First-principles data

DD-PBE0 on HSE06 geometries gives the carbon–titanium complex (CO–TiHf) in ZrHfO4 [Pc] (polar orthorhombic phase, Hf and Zr in alternate (001) planes, charge -1, spin 1/2, on the O site with 2 Hf and 1 Zr at a mean 2.11 Å, about C1 symmetry, nucleus: C with 1 Ti at 1.90 Å, 1 Hf at 2.25 Å and 1 Zr at 2.27 Å, part of the defect and with the most spin) (remark: this charge is never the stable one) an isotropic ¹³C hyperfine coupling constant of 34.0 MHz, a dipolar part of the ¹³C hyperfine interaction, (A∥ − A_iso)/2 of 52.0 MHz and an integrated spin magnetization in the atom's Voronoi volume of 0.666 electrons.
DD-PBE0 on HSE06 geometries predicts that the carbon–vacancy complex (CP–VP) in InP (charge +1, spin 1/2, about Cs symmetry, nucleus: C with 4 In at 2.17 to 2.26 Å, part of the defect, 6.62 Å from the atom with the most spin) (remark: this charge is never the stable one) has an isotropic ¹³C hyperfine coupling constant of 0.44 MHz, a dipolar part of the ¹³C hyperfine interaction, (A∥ − A_iso)/2 of 0.69 MHz and an integrated spin magnetization in the atom's Voronoi volume of 0.006 electrons.
r²SCAN on HSE06 geometries gives C on N's site next to Si on N's site in β-Si3N4 [P63/m] (charge -1, spin 1/2, on the N site with 3 Si at a mean 1.73 Å and the N site with 3 Si at a mean 1.73 Å, about C1 symmetry, nucleus: C with 4 Si at 1.82 to 1.95 Å, part of the defect, 3.37 Å from the atom with the most spin) (remark: this charge is never the stable one; in a test radical the isotropic part was over 25% off the all-electron value) an isotropic ¹³C hyperfine coupling constant of 87.2 MHz and a dipolar part of the ¹³C hyperfine interaction, (A∥ − A_iso)/2 of 6.39 MHz.
r²SCAN on HSE06 geometries gives vanadium (V, which isn't a vacancy) on Si's site next to interstitial C in 4H-SiC [P63mc] (4H polytype, charge +1, spin 1, on the quasi-cubic site of Si, about C3v symmetry, nucleus: C with 1 C at 1.32 Å and 1 V at 1.75 Å, part of the defect, 1.75 Å from the atom with the most spin) (remark: the ground state is unsure; in a test radical the isotropic part was over 25% off the all-electron value) an isotropic ¹³C hyperfine coupling constant of 22.3 MHz and a dipolar part of the ¹³C hyperfine interaction, (A∥ − A_iso)/2 of -9.40 MHz.
hybrid DFT (HSE06) predicts that the carbon–fluorine complex (CO–FO) in bixbyite In2O3 [Ia-3] (charge 0, spin 1/2, about C1 symmetry, nucleus: C with 4 In at 2.11 to 2.33 Å, part of the defect and with the most spin) (remark: this charge is never the stable one) has an isotropic ¹³C hyperfine coupling constant of 41.2 MHz, a dipolar part of the ¹³C hyperfine interaction, (A∥ − A_iso)/2 of 55.4 MHz, an integrated spin magnetization in the atom's Voronoi volume of 0.686 electrons, an atomic s spin population ρ_s (PAW sphere) of 0.017 electrons and a p-orbital spin population in the atom's PAW sphere of 0.321 electrons.
r²SCAN on HSE06 geometries gives Pt on C's site in C [Fd-3m] (charge +1, spin 1/2, about C3v symmetry, nucleus: C with 4 C at 1.52 to 1.55 Å, 5.45 Å from the atom with the most spin, mean of 3 alike) (remark: in a test radical the isotropic part was over 25% off the all-electron value) an isotropic ¹³C hyperfine coupling constant of 12.3 MHz and a dipolar part of the ¹³C hyperfine interaction, (A∥ − A_iso)/2 of 1.43 MHz.
DD-PBE0 on HSE06 geometries gives the carbon–lanthanum complex (CO–LaHf) in monoclinic HfO2 [P2_1/c] (charge +2, spin 1/2, on the O site with 3 Hf at a mean 2.08 Å, about C1 symmetry, nucleus: C with 2 O at 1.40 to 1.42 Å and 2 Hf at 2.37 to 2.47 Å, part of the defect and with the most spin) an isotropic ¹³C hyperfine coupling constant of 99.9 MHz, a dipolar part of the ¹³C hyperfine interaction, (A∥ − A_iso)/2 of 67.1 MHz and an integrated spin magnetization in the atom's Voronoi volume of 0.620 electrons.
r²SCAN on HSE06 geometries gives the carbon–magnesium complex (CO–MgGa) in β-Ga2O3 [C2/m] (charge 0, spin 1/2, on the O site with 3 Ga at a mean 1.91 Å and the Ga site with 6 O at a mean 2.00 Å, about C1 symmetry, nucleus: C with 1 O at 1.42 Å and 2 Ga at 1.93 to 2.02 Å, part of the defect and with the most spin) (remark: in a test radical the isotropic part was over 25% off the all-electron value) an isotropic ¹³C hyperfine coupling constant of 164 MHz and a dipolar part of the ¹³C hyperfine interaction, (A∥ − A_iso)/2 of 69.0 MHz.
hybrid DFT (HSE06) gives C on O's site next to Y on Zr's site in monoclinic ZrO2 [P21/c] (charge 0, spin 1/2, on the O site with 3 Zr at a mean 2.09 Å, about C1 symmetry, nucleus: C with 1 O at 1.44 Å, 2 Zr at 2.15 to 2.25 Å and 1 Y at 2.87 Å, part of the defect and with the most spin) an isotropic ¹³C hyperfine coupling constant of 74.4 MHz, a dipolar part of the ¹³C hyperfine interaction, (A∥ − A_iso)/2 of 62.1 MHz, an integrated spin magnetization in the atom's Voronoi volume of 0.704 electrons, an atomic s spin population ρ_s (PAW sphere) of 0.022 electrons and a p-orbital spin population in the atom's PAW sphere of 0.336 electrons.
r²SCAN on HSE06 geometries gives the carbon–carbon complex (CO–CO) in α-Al2O3 (charge -1, spin 1/2, about C1 symmetry, nucleus: C with 1 C at 1.59 Å and 3 Al at 1.94 to 1.99 Å, part of the defect and with the most spin) (remark: in a test radical the isotropic part was over 25% off the all-electron value) an isotropic ¹³C hyperfine coupling constant of 92.4 MHz and a dipolar part of the ¹³C hyperfine interaction, (A∥ − A_iso)/2 of 51.9 MHz.
DD-PBE0 on HSE06 geometries gives the carbon–carbon complex (CB–CB) in c-BN (charge +1, spin 1/2, about Cs symmetry, nucleus: C with 3 N at 1.45 Å, part of the defect and with the most spin) an isotropic ¹³C hyperfine coupling constant of 215 MHz, a dipolar part of the ¹³C hyperfine interaction, (A∥ − A_iso)/2 of 77.9 MHz and an integrated spin magnetization in the atom's Voronoi volume of 0.605 electrons.